First-principles data

With B2GP-PLYP-D3(BJ)//ωB97X-D3(BJ), we obtain for the gas-phase dissociative electron attachment e⁻ + CoOI → CoO⁻ + I (remark: not checked against measurements; a ground state's spin is unsure) a thermodynamic energy threshold E$_{thr}$ at 0 K of 1.57 eV.

With ωB97M-V//ωB97X-D3(BJ), we obtain for the gas-phase dissociative ionization e⁻ + ScMe2(OH) → ScMe(OH) + CH3⁺ + 2 e⁻ (remark: not checked against measurements) a thermodynamic energy threshold E$_{thr}$ at 0 K of 12.70 eV.

Calculations on the gas-phase dissociative ionization e⁻ + MoCpMe(CO)3 → MoCp(CO)3⁺ + CH3 + 2 e⁻ with r²SCAN-D4//ωB97X-D3(BJ) (remark: not checked against measurements) yield a thermodynamic energy threshold E$_{thr}$ at 0 K of 9.20 eV.

With PBE0-D3(BJ)//ωB97X-D3(BJ), we obtain for the gas-phase ion-pair formation e⁻ + GaMe3(C2H4) → GaMe3⁻ + C2H4⁺ + e⁻ (remark: not checked against measurements) a thermodynamic energy threshold E$_{thr}$ at 0 K of 10.56 eV.

Calculations on the gas-phase dissociative electron attachment e⁻ + SiH(NMe2)2 → SiH(NMe2) + NMe2⁻ with B2GP-PLYP-D3(BJ)//ωB97X-D3(BJ) (remark: not checked against measurements) yield a thermodynamic energy threshold E$_{thr}$ at 0 K of 1.77 eV.

With ωB97M-V//ωB97X-D3(BJ), we obtain for the gas-phase dissociative electron attachment e⁻ + SnO → Sn⁻ + O (remark: not checked against measurements) a thermodynamic energy threshold E$_{thr}$ at 0 K of 4.13 eV.

Calculations on the gas-phase dissociative electron attachment e⁻ + AlH(OMe) → Al(OMe) + H⁻ with PBE0-D3(BJ)//ωB97X-D3(BJ) (remark: not checked against measurements) yield a thermodynamic energy threshold E$_{thr}$ at 0 K of 0.89 eV.

With r²SCAN-D4//ωB97X-D3(BJ), we obtain for the gas-phase dissociative electron attachment e⁻ + GaMe2(NC4H8) → GaMe(NC4H8) + CH3⁻ (ligand: pyrrolidino) (remark: not checked against measurements) a thermodynamic energy threshold E$_{thr}$ at 0 K of 3.15 eV.

With CCSD(T)//ωB97X-D3(BJ), we obtain for the gas-phase dissociative ionization e⁻ + BMe2Et → BMeEt⁺ + CH3 + 2 e⁻ (remark: not checked against measurements) a thermodynamic energy threshold E$_{thr}$ at 0 K of 10.39 eV.

With r²SCAN-D4//ωB97X-D3(BJ), we obtain for the I-loss channel forming MoO$_2$⁻ in DEA to gaseous MoO$_2$I (remark: not checked against measurements) a thermodynamic energy threshold E$_{thr}$ at 0 K of 1.30 eV.

Calculations on the gas-phase dissociative electron attachment e⁻ + AlCl(AsH3) → Al(AsH3) + Cl⁻ with ωB97M-V//ωB97X-D3(BJ) (remark: not checked against measurements) yield a thermodynamic energy threshold E$_{thr}$ at 0 K of 1.63 eV.

Calculations on the gas-phase dissociative electron attachment e⁻ + Ru(CO)(PMe3) → Ru(CO)⁻ + PMe3 with ωB97M-V//ωB97X-D3(BJ) (remark: not checked against measurements; a ground state's spin is unsure) yield a thermodynamic energy threshold E$_{thr}$ at 0 K of 0.65 eV.

Calculations on the Cu⁺ + NH$_3$ + 2e⁻ product channel in the electron ionization of gas-phase Cu(NH$_3$) with r²SCAN-D4//ωB97X-D3(BJ) (remark: not checked against measurements) yield a thermodynamic energy threshold E$_{thr}$ at 0 K of 8.99 eV.

Calculations on the gas-phase ion-pair formation e⁻ + In(O)Me → InMe⁺ + O⁻ + e⁻ with PBE0-D3(BJ)//ωB97X-D3(BJ) (remark: not checked against measurements) yield a thermodynamic energy threshold E$_{thr}$ at 0 K of 9.21 eV.

With ωB97M-V//ωB97X-D3(BJ), we obtain for the gas-phase dissociative ionization e⁻ + Hf(MeCp)2Me → Hf(MeCp)2 + CH3⁺ + 2 e⁻ (remark: not checked against measurements; a ground state's spin is unsure) a thermodynamic energy threshold E$_{thr}$ at 0 K of 13.10 eV.

Calculations on the polar dissociation of an isolated InCl$_2$(NiPr$_2$) molecule to InCl(NiPr$_2$)⁺ and Cl⁻ by electron impact with B2GP-PLYP-D3(BJ)//ωB97X-D3(BJ) (remark: not checked against measurements) yield a thermodynamic energy threshold E$_{thr}$ at 0 K of 6.88 eV.

Calculations on the Br-loss channel forming Pt(CO)⁻ in DEA to gaseous PtBr(CO) with CCSD(T)//ωB97X-D3(BJ) (remark: not checked against measurements) yield a thermodynamic energy threshold E$_{thr}$ at 0 K of 1.29 eV.

Calculations on the gas-phase dissociative electron attachment e⁻ + FeCpCl → FeCl + Cp⁻ with PBE0-D3(BJ)//ωB97X-D3(BJ) (remark: not checked against measurements; a ground state's spin is unsure) yield a thermodynamic energy threshold E$_{thr}$ at 0 K of 1.99 eV.

Calculations on the gas-phase dissociative electron attachment e⁻ + IrO → Ir⁻ + O with B2GP-PLYP-D3(BJ)//ωB97X-D3(BJ) (remark: not checked against measurements; a ground state's spin is unsure) yield a thermodynamic energy threshold E$_{thr}$ at 0 K of 3.30 eV.

With ωB97M-V//ωB97X-D3(BJ), we obtain for the gas-phase reaction e + GeH$_2$(C$_2$H$_4$) → C$_2$H$_4$⁺ + GeH$_2$ + 2e (remark: not checked against measurements) a thermodynamic energy threshold E$_{thr}$ at 0 K of 10.90 eV.

With CCSD(T)//ωB97X-D3(BJ), we obtain for the gas-phase ion-pair formation e⁻ + EtC≡CEt → CH3CH2CC⁻ + C2H5⁺ + e⁻ (parent molecule: 3-hexyne) (remark: not checked against measurements) a thermodynamic energy threshold E$_{thr}$ at 0 K of 10.56 eV.

With CCSD(T)//ωB97X-D3(BJ), we obtain for dissociative electron ionisation of an isolated RhH(PF$_3$) molecule into RhH⁺, neutral PF$_3$ and 2 outgoing electrons (remark: not checked against measurements) a thermodynamic energy threshold E$_{thr}$ at 0 K of 10.63 eV.

Calculations on the gas-phase dissociative ionization e⁻ + 2-C5F8 → C2F5 + CF3CC⁺ (rearranged) + 2 e⁻ (parent molecule: octafluoro-2-pentyne) with PBE0-D3(BJ)//ωB97X-D3(BJ) yield a thermodynamic energy threshold E$_{thr}$ at 0 K of 15.13 eV.

Calculations on the gas-phase ion-pair formation e⁻ + GaF3(py) → GaF2(py)⁺ + F⁻ + e⁻ (py: pyridine) with PBE0-D3(BJ)//ωB97X-D3(BJ) (remark: not checked against measurements) yield a thermodynamic energy threshold E$_{thr}$ at 0 K of 8.67 eV.

With B2GP-PLYP-D3(BJ)//ωB97X-D3(BJ), we obtain for the gas-phase dissociative ionization e⁻ + Mg(NMe2)(OH) → Mg(OH)⁺ + NMe2 + 2 e⁻ (remark: not checked against measurements) a thermodynamic energy threshold E$_{thr}$ at 0 K of 10.30 eV.

Calculations on the IrH + F⁻ channel of DEA to gaseous IrHF with PBE0-D3(BJ)//ωB97X-D3(BJ) (remark: not checked against measurements; a ground state's spin is unsure) yield a thermodynamic energy threshold E$_{thr}$ at 0 K of 0.62 eV.

With ωB97M-V//ωB97X-D3(BJ), we obtain for the reaction RuOCl(g) + e⁻ → RuO⁺(g) + Cl(g) + 2e⁻ (remark: not checked against measurements; a ground state's spin is unsure) a thermodynamic energy threshold E$_{thr}$ at 0 K of 11.99 eV.

Calculations on the H-loss channel forming ZrO⁻ in DEA to gaseous Zr(O)H with PBE0-D3(BJ)//ωB97X-D3(BJ) (remark: not checked against measurements) yield a thermodynamic energy threshold E$_{thr}$ at 0 K of 1.63 eV.

With PBE0-D3(BJ)//ωB97X-D3(BJ), we obtain for the reaction CuCl(OH$_2$)(g) + e⁻ → Cu(OH$_2$)⁺(g) + Cl(g) + 2e⁻ (remark: not checked against measurements) a thermodynamic energy threshold E$_{thr}$ at 0 K of 10.96 eV.

Calculations on the gas-phase dissociative ionization e⁻ + iPrCpH → C8H11⁺ (SMILES C[C](C)C1=CC=CC1) + H + 2 e⁻ (parent molecule: 1-isopropylcyclopentadiene) with r²SCAN-D4//ωB97X-D3(BJ) yield a thermodynamic energy threshold E$_{thr}$ at 0 K of 9.28 eV.

Calculations on the gas-phase dissociative ionization e⁻ + TiMeCl3 → TiMeCl2⁺ + Cl + 2 e⁻ with ωB97M-V//ωB97X-D3(BJ) (remark: not checked against measurements) yield a thermodynamic energy threshold E$_{thr}$ at 0 K of 12.43 eV.

Calculations on the gas-phase ion-pair formation e⁻ + SbEtCl2 → SbCl2⁻ + C2H5⁺ + e⁻ with r²SCAN-D4//ωB97X-D3(BJ) (remark: not checked against measurements; a ground state's spin is unsure) yield a thermodynamic energy threshold E$_{thr}$ at 0 K of 8.72 eV.